Computed values

HfO2 (polar orthorhombic Pca2₁) doped with Al on 6.25% of the cation sublattice and charge-balanced by vacancies on 1.56% of O sites, stress-free, single Hf30Al2O63 special quasirandom structure, collective polarization reversal through the Pbcm intermediate with oxygen crossing the cation planes by HSE06 on r2SCAN+rVV10 geometries -> computed Eg (at the transition state) 5.16 eV
bilayer of WSSe (S-W-Se from the bottom) in AbA CaC stacking, anion positions in capital letters, lowest atomic plane first by HSE06 on r2SCAN+rVV10 geometries (remark: not checked against measurements) -> computed Eg 1.39 eV